Ti–O glass (33.3 at.% Ti and 66.7 at.% O), interstitial F (F_{i}) | HSE (remark: this method missed its lab check; a learned potential made the glass; only 3 of 6 sites gave a value) | trap level σ over sites (vertical transition 0 → -1, energies from E_v): 0.22 eV